tetragonal ordered InAs0.5Sb0.5 in P-4m2, no. 115 / PET-OMAD-S+D3(BJ) (machine-learned potential) / compression modulus 53 GPa
trigonal ordered Sn0.5Ge0.25Si0.25 in P3m1, no. 156 / PBE / compression modulus 50 GPa
tetragonal Mn6GaGe in P4/mmm, no. 123 / PET-OMat-S (machine-learned potential) / compression modulus 143 GPa
rhombohedral graphite (carbon), started as R-3m (form 1) / rev-vdW-DF2 / compression modulus 159 GPa; vs measured: C (diamond, Fd-3m): bulk modulus 443 GPa (polycrystal, CVD diamond)
cubic Li2IrCd in F-43m, no. 216 / PBEsol / compression modulus 85 GPa
tetragonal TiSnS4 in I-4, no. 82 / LDA / compression modulus 22 GPa
Hf3WCN3 in P4mm / PET-OMAD-S (machine-learned potential) / compression modulus 269 GPa
B2 cobalt monoaluminide / PBEsol / compression modulus 195 GPa; vs measured: bulk modulus 162 GPa (CsCl type)
rhombohedral ZnSnCl6 in R-3, no. 148 / PBE / compression modulus 24 GPa
rhombohedral FeCu in R-3m, no. 166 / PET-OMat-S (machine-learned potential) / compression modulus 122 GPa
tetragonal RuCoAl2 in I41/amd, no. 141 / MACE-MPA-0 (machine-learned potential) / compression modulus 186 GPa
rhombohedral Cd6As3Bi in R-3m, no. 166 / MACE-MPA-0 (machine-learned potential) / compression modulus 34 GPa
diamond-cubic germanium / PW91 / compression modulus 60 GPa; vs measured: bulk modulus 77.2 GPa
low cristobalite (silicon(IV) oxide) / PBE / compression modulus 15 GPa; vs measured: bulk modulus 16.4 GPa (α-cristobalite, 298 K, adiabatic, Voigt-Reuss-Hill average)
orthorhombic ordered CdS0.25Te0.75 in Pmm2, no. 25 / Stillinger-Weber (force field) / compression modulus 46 GPa
rock-salt NaCl / revPBE / compression modulus 20 GPa; vs measured: bulk modulus 24 GPa (300 K)